{"compound": "I loss from SiBr2I* to give SiBr2* and I* on Si-terminated C49-TiSi2(021) (a axis shortest, b axis longest)", "method": "optB88-vdW//rev-vdW-DF2", "remark": "the same calculation in rev-vdW-DF2 missed its lab check; the surface itself rearranges; a bond is so stretched that an adsorbate may be little more than its pieces; a lower path, on which other bonds change too, may exist; the barrier may be far too high, as the path may not begin at the reactant's lowest pose", "activation barrier from the adsorbed reactant [eV]": 0.44}
{"compound": "Mo(CO)* → Mo* + CO* on the Mo(111) surface", "method": "RPBE//rev-vdW-DF2", "activation barrier from the adsorbed reactant [eV]": 0.17}
{"compound": "AlH2I(a) → AlH2(a) + I(a) on the Al-terminated (001) face of θ-CuAl2", "method": "RPBE//rev-vdW-DF2", "activation barrier from the adsorbed reactant [eV]": 0.09, "energy of the transition state relative to the gas-phase reactant [eV]": -1.23}
{"compound": "*AlH(CH3)2Br → *AlH(CH3)2 + *Br on Al3Ti(110) (Al-terminated)", "method": "rev-vdW-DF2", "remark": "this method missed its lab check", "activation barrier from the adsorbed reactant [eV]": 0.18}
{"compound": "the reaction SiH3CH2CHCH2* → CH2CHCH2* + SiH3* on Ni/Si-terminated NiSi(111)", "method": "r2SCAN+rVV10//rev-vdW-DF2", "remark": "the same calculation in rev-vdW-DF2 missed its lab check; a much lower path may exist", "activation barrier from the adsorbed reactant [eV]": 1.67, "energy of the transition state relative to the gas-phase reactant [eV]": -0.29}
{"compound": "the reaction cyclo[C(CH(CH3)2)CH2CH2CH(CH3)CH2CH2]* → cyclo[C(CH(CH3)2)CH2CH2CH(CH3)CH2CH]* + H* on Ru(10-15)", "method": "rev-vdW-DF2", "remark": "this method missed its lab check", "activation barrier from the adsorbed reactant [eV]": 0.04}
{"compound": "reaction Ni(dmap)2* → Ni(dmap)* + dmap* on Si-terminated NiSi2(111)", "system": "dmap: 1-dimethylamino-2-propoxide", "method": "rev-vdW-DF2", "remark": "this method missed its lab check", "activation barrier from the adsorbed reactant [eV]": 0.68, "energy of the transition state relative to the gas-phase reactant [eV]": -0.82}
{"compound": "AlH3Cl* → AlH2Cl* + H* on Al/Sc-terminated Al3Sc(111)", "method": "r2SCAN+rVV10//rev-vdW-DF2", "remark": "the same calculation in rev-vdW-DF2 missed its lab check; the saddle has no imaginary mode on a rigid slab; the saddle is mainly another motion than the bond's breaking; the top lies below the separated reactants or products", "activation barrier from the adsorbed reactant [eV]": -0.11}
{"compound": "the reaction RuH2* → RuH* + H* on Ru/Si-terminated CsCl-type RuSi(110)", "method": "RPBE//rev-vdW-DF2", "activation barrier from the adsorbed reactant [eV]": 0.51}
{"compound": "CH2CH(CH2)O(a) → CH2CHCH2(a) + O(a) on the Ir(111) facet", "method": "rev-vdW-DF2", "remark": "this method missed its lab check", "activation barrier from the adsorbed reactant [eV]": 1.11}
{"compound": "*SiF3CH3 → *SiF2CH3 + *F on NbSi2(10-12) (Si-terminated)", "method": "r2SCAN+rVV10//rev-vdW-DF2", "remark": "the same calculation in rev-vdW-DF2 missed its lab check", "activation barrier from the adsorbed reactant [eV]": 0.84, "energy of the transition state relative to the gas-phase reactant [eV]": 0.52}
{"compound": "CH2CHCC* → CHCHCC* + H* on Al/Ir-terminated IrAl(110)", "method": "optB88-vdW//rev-vdW-DF2", "remark": "the same calculation in rev-vdW-DF2 missed its lab check", "activation barrier from the adsorbed reactant [eV]": 0.47}
{"compound": "reaction Ta(N(CH3)2)N* → TaN* + N(CH3)2* on N-terminated ε-TaN(10-11)", "method": "RPBE//rev-vdW-DF2", "activation barrier from the adsorbed reactant [eV]": 0.99}
{"compound": "reaction Pt(CH3)3(Cp)* → Pt(cyclo[CCHCHCHCH])(CH3)3* + H* on Si-terminated PtSi(011) (axes b < a < c)", "method": "optB88-vdW//rev-vdW-DF2", "remark": "the same calculation in rev-vdW-DF2 missed its lab check", "activation barrier from the adsorbed reactant [eV]": 0.68, "energy of the transition state relative to the gas-phase reactant [eV]": -0.23}
{"compound": "the reaction CH2NH2* → CH2NH* + H* on Hf/N-terminated HfN(100)", "method": "rev-vdW-DF2", "remark": "this method missed its lab check; the program warned about an electronic state; the barrier may be too low, as DFT didn't follow the whole path", "activation barrier from the adsorbed reactant [eV]": 1.18}
{"compound": "the reaction CH3CH2CH* → CH3CH2C* + H* on Rh(211)", "method": "optB88-vdW//rev-vdW-DF2", "remark": "the same calculation in rev-vdW-DF2 missed its lab check", "activation barrier from the adsorbed reactant [eV]": 0.31}
{"compound": "reaction Ti(CH3CH(CH3)O)3(NH3)* → Ti(CH3CH(CH3)O)2(NH3)* + CH3CH(CH3)O* on N/Ti-terminated TiN(100)", "method": "rev-vdW-DF2", "remark": "this method missed its lab check", "activation barrier from the adsorbed reactant [eV]": 1.37}
{"compound": "the reaction Al(CH2CHCH2)I* → Al(CH2CHCH2)* + I* on Al/Ni-terminated NiAl(110)", "method": "r2SCAN+rVV10//rev-vdW-DF2", "remark": "the same calculation in rev-vdW-DF2 missed its lab check; only an estimate, as no saddle converged", "activation barrier from the adsorbed reactant [eV]": 0.11}
{"compound": "elementary step SiI3CH2CHCH2* → SiI2CH2CHCH2* + I* on the Ni-terminated (100) surface of δ-Ni2Si (axes b < a < c)", "method": "r2SCAN+rVV10//rev-vdW-DF2", "remark": "the same calculation in rev-vdW-DF2 missed its lab check", "activation barrier from the adsorbed reactant [eV]": 0.44, "energy of the transition state relative to the gas-phase reactant [eV]": -2.26}
{"compound": "reaction Al(CH3CH(CH2)CH3)2(CH3O)* → Al(CH3CH(CH2)CH3)(CH3O)* + CH3CH(CH2)CH3* on Al-terminated Al3Ta(110)", "method": "optB88-vdW//rev-vdW-DF2", "remark": "the same calculation in rev-vdW-DF2 missed its lab check; a bond is so stretched that an adsorbate may be little more than its pieces; the path may not begin at the reactant's pose; the top lies below the separated reactants or products", "activation barrier from the adsorbed reactant [eV]": 0.14}
{"compound": "elementary step PF2* + * → PF* + F* on tetragonal MoSi2(112) with Si termination", "method": "rev-vdW-DF2", "remark": "this method missed its lab check", "activation barrier from the adsorbed reactant [eV]": 0.65}
{"compound": "elementary step Al(CH3)Br2* → AlBr2* + CH3* on Al-terminated γ-phase TiAl(110)", "method": "r2SCAN+rVV10//rev-vdW-DF2", "remark": "the same calculation in rev-vdW-DF2 missed its lab check; the slab's lower magnetic state isn't used", "activation barrier from the adsorbed reactant [eV]": 0.32, "energy of the transition state relative to the gas-phase reactant [eV]": -1.61}
{"compound": "*SiH2N(CH3)2 → *SiHN(CH3)2 + *H on Mo3Si(110) (Si-terminated)", "method": "rev-vdW-DF2", "remark": "this method missed its lab check; the top lies below the separated reactants or products", "activation barrier from the adsorbed reactant [eV]": 0.29}
{"compound": "Al–F scission in adsorbed Al(CH3CH(CH2)CH3)2F yielding surface-bound Al(CH3CH(CH2)CH3)2 and F fragments on Al/Co-terminated CoAl(110)", "method": "rev-vdW-DF2", "remark": "this method missed its lab check; only an estimate, as no saddle converged", "activation barrier from the adsorbed reactant [eV]": 0.61, "energy of the transition state relative to the gas-phase reactant [eV]": -1.39}
{"compound": "CHCHCHCCH* → CHCHCCH* + CH* on Si-terminated IrSi(011) (lattice parameters b < a < c)", "method": "r2SCAN+rVV10//rev-vdW-DF2", "remark": "the same calculation in rev-vdW-DF2 missed its lab check", "activation barrier from the adsorbed reactant [eV]": 1.51}
{"compound": "reaction Mo((CH3)3CN)2(N(CH3)2)2(NH2)* → Mo((CH3)3CN)2(N(CH3)2)2(NH)* + H* on Mo/N-terminated β-Mo2N(001)", "method": "optB88-vdW//rev-vdW-DF2", "remark": "the same calculation in rev-vdW-DF2 missed its lab check", "activation barrier from the adsorbed reactant [eV]": 1.23}
{"compound": "the reaction CH3CH* → CH3C* + H* on Al-terminated RuAl(100)", "method": "rev-vdW-DF2", "remark": "this method missed its lab check", "activation barrier from the adsorbed reactant [eV]": 1.44}
{"compound": "the reaction WBr4* → WBr3* + Br* on Si-terminated tetragonal WSi2(112)", "method": "optB88-vdW//rev-vdW-DF2", "remark": "the same calculation in rev-vdW-DF2 missed its lab check; the surface itself rearranges; the saddle has no imaginary mode on a rigid slab; the saddle is mainly another motion than the bond's breaking; further bonds break past the saddle", "activation barrier from the adsorbed reactant [eV]": 0.04}
{"compound": "*SiFI → *SiF + *I on CoSi2(111) (Si-terminated)", "method": "optB88-vdW//rev-vdW-DF2", "remark": "the same calculation in rev-vdW-DF2 missed its lab check", "activation barrier from the adsorbed reactant [eV]": 0.42}
{"compound": "*SiCl2I → *SiClI + *Cl on TaSi2(10-12) (Si-terminated)", "method": "RPBE//rev-vdW-DF2", "activation barrier from the adsorbed reactant [eV]": 0.16}
{"compound": "elementary step Co(cyclo[CCHCHCHCH])(ads) → Co(ads) + cyclo[CCHCHCHCH](ads) on the Co(0001) surface", "method": "r2SCAN+rVV10//rev-vdW-DF2", "remark": "the same calculation in rev-vdW-DF2 missed its lab check; the saddle has no imaginary mode on a rigid slab; its magnetic state may differ from rev-vdW-DF2's", "activation barrier from the adsorbed reactant [eV]": 0.69}